DFT results

With DFT (r2SCAN), we obtain for Ti2FeAl3 in R-3m a net magnetization of 0.25 μ_B/atom.
Calculations on KLaMg3Sb4O15 in P-3 with DFT (r2SCAN) yield a net magnetization of 0.00 μ_B/atom.
With DFT (r2SCAN), we obtain for SrLu2Hf4S12 in P-31m a net magnetization of 0.00 μ_B/atom.
With DFT (PBEsol), we obtain for NaPd3P6 in C2/c a net magnetization of 0.00 μ_B/atom.
Calculations on LiBeGa4As5 in I-4 with DFT (r2SCAN) yield a net magnetization of 0.00 μ_B/atom.
With HSEsol, we obtain for W2FeOsGe2 in P-4m2 a net magnetization of 0.00 μ_B/atom.
Calculations on HgSc2HfS6 in I41/amd with DFT (r2SCAN) yield a net magnetization of 0.00 μ_B/atom.
With r2SCAN+rVV10, we obtain for CrGeO5 in Pc a net magnetization of 0.00 μ_B/atom.
Calculations on LiCuGa2O4 in P-3m1 with DFT (r2SCAN) yield a net magnetization of 0.00 μ_B/atom.
Calculations on La3YO6 in Ia-3 with hybrid DFT (HSE06) yield a net magnetization of 0.00 μ_B/atom.
With DFT (PBEsol), we obtain for TaWB2 in C2/m a net magnetization of 0.00 μ_B/atom.
Calculations on TbGa3 in P63/mmc with DFT (r2SCAN) (remark: 4f moments left out) yield a net magnetization of 0.00 μ_B/atom.
Calculations on Ta4Pt3Te6S8 in P-3 with DFT (r2SCAN) (remark: the magnetic order is undecided) yield a net magnetization of 0.00 μ_B/atom.
With r2SCAN+rVV10, we obtain for K2MgCl4 in Fd-3m a net magnetization of 0.00 μ_B/atom.
With HSEsol, we obtain for ordered Cs1.75Li0.25PtBr2Cl4 in Cm a net magnetization of 0.00 μ_B/atom.
With hybrid DFT (HSE06), we obtain for BiO2 in C2/c a net magnetization of 0.00 μ_B/atom.
With r2SCAN+rVV10, we obtain for ordered Mg0.2Zn0.8O in I-4 a net magnetization of 0.00 μ_B/atom.
Calculations on Mn2FeN3 in P-3m1 with DFT (r2SCAN) yield a net magnetization of 0.00 μ_B/atom.
Calculations on KMoO3(OH) in P43 with DFT (r2SCAN) yield a net magnetization of 0.00 μ_B/atom.
Calculations on Al2BiSb in I-42d with DFT (r2SCAN) yield a net magnetization of 0.00 μ_B/atom.
With DFT (r2SCAN), we obtain for KInSe2 in I4/mcm a net magnetization of 0.00 μ_B/atom.
Calculations on TiV5C6 in C2/m with DFT (r2SCAN) yield a net magnetization of 0.00 μ_B/atom.
With hybrid DFT (HSE06), we obtain for TiV4MoO9 in P321 a net magnetization of 0.27 μ_B/atom.
With r2SCAN+U, we obtain for Y3Al3Mo2O12 in Ia-3d (remark: the magnetic order is undecided) a net magnetization of 0.00 μ_B/atom.